Task: estimate the r2SCAN result for ordered Ag3AuTe1.75Se0.25 [R3].
Answer: calculated E_g^dir 0.42 eV

Task: estimate the r²SCAN+U result for Sc2O3 [R-3c] (no spin).
Answer: ΔE_f -3.91 eV per atom
When Sc2O3 (Ia-3) is measured, the formation enthalpy is -455.4 kcal/mol, or -3.95 eV/atom (298 K).